DFT results

According to r²SCAN + SOC, Os2B3 (space group P63/mmc) (after r2SCAN structural relaxation) has a mean Fermi velocity of 7.45 ×10⁵ m/s. According to PBEsol, C15 MgCu2 (after r2SCAN structural relaxation) has a mean Fermi velocity of 9.20 ×10⁵ m/s. At the HSE06 level, ScNiB4 (space group Pbam) (r2SCAN-relaxed structure, c < a < b) shows a mean Fermi velocity of 4.86 ×10⁵ m/s. According to PBEsol, Nb5Sb4 (space group I4/m) (r2SCAN structure) has a mean Fermi velocity of 3.60 ×10⁵ m/s. At the LAK level, YCu2Si2 (space group I4/mmm) (after r2SCAN structural relaxation) shows a mean Fermi velocity of 8.25 ×10⁵ m/s. At the r²SCAN + SOC level, Ru9Zn7Sb8 (space group Fm-3m) (after r2SCAN structural relaxation) shows a mean Fermi velocity of 3.13 ×10⁵ m/s. At the PBEsol level, OsO2 (space group P42/mnm) (r2SCAN structure) shows a mean Fermi velocity of 3.69 ×10⁵ m/s. At the LAK level, BaSn3 (space group P63/mmc) (r2SCAN structure) shows a mean Fermi velocity of 10.4 ×10⁵ m/s. According to HSE06, ditantalum nitride (Ta2N) (space group P-3m1) (after r2SCAN structural relaxation) has a mean Fermi velocity of 9.20 ×10⁵ m/s. According to PBEsol, shandite Ni3Pb2S2 (after r2SCAN structural relaxation) has a mean Fermi velocity of 3.01 ×10⁵ m/s. At the r²SCAN + SOC level, MgIn3 (space group Pm-3m) (after r2SCAN structural relaxation) shows a mean Fermi velocity of 15.0 ×10⁵ m/s. At the HSE06 level, Pd5Pb3 (space group C2/c) (DFT structure at the r2SCAN level, a axis longest and c shortest) shows a mean Fermi velocity of 5.66 ×10⁵ m/s. According to r2SCAN, Sr2Pt2Cd (space group Immm) (r²SCAN geometry, a < b < c setting) has a mean Fermi velocity of 7.19 ×10⁵ m/s. According to PBEsol, Ti8C5 (space group R-3m) (after r2SCAN structural relaxation) has a mean Fermi velocity of 2.64 ×10⁵ m/s. At the r2SCAN level, Rh2Al9 (space group P21/c) (r²SCAN geometry, a < b < c setting) shows a mean Fermi velocity of 6.35 ×10⁵ m/s. According to LAK, Sr3Ag2 (space group R-3) (after r2SCAN structural relaxation) has a mean Fermi velocity of 3.90 ×10⁵ m/s. At the HSE06 level, LiGe (space group I41/a) (after r2SCAN structural relaxation) (remark: its Fermi surface is small, so slight doping could change this greatly) shows a mean Fermi velocity of 3.99 ×10⁵ m/s. According to LAK, LuRuGe (space group Pnma) (at the r2SCAN equilibrium geometry, lattice constants ordered b < a < c) has a mean Fermi velocity of 3.28 ×10⁵ m/s. According to r2SCAN, zirconium diarsenide (ZrAs2) (space group Pnma) (at the r2SCAN equilibrium geometry, lattice constants ordered b < a < c) has a mean Fermi velocity of 4.95 ×10⁵ m/s. According to r2SCAN, LaRuSi2 (space group P21/m) (at the r2SCAN equilibrium geometry, lattice constants ordered b < a < c) has a mean Fermi velocity of 5.00 ×10⁵ m/s. At the r2SCAN level, LuAg2 (space group I4/mmm) (after r2SCAN structural relaxation) shows a mean Fermi velocity of 8.26 ×10⁵ m/s. At the r2SCAN level, SrAu2Ga2 (space group P4/nmm) (after r2SCAN structural relaxation) shows a mean Fermi velocity of 7.63 ×10⁵ m/s. At the HSE06 level, ScRh3Si7 (space group R-3c) (after r2SCAN structural relaxation) shows a mean Fermi velocity of 3.98 ×10⁵ m/s. According to LAK, BaCuSb (space group P63/mmc) (after r2SCAN structural relaxation) (remark: without dispersion, so weakly bound layers or chains may lie too far apart; its Fermi surface is small, so slight doping could change this greatly; it has a gap, or nearly one, in some functional, so may be no metal) has a mean Fermi velocity of 3.28 ×10⁵ m/s.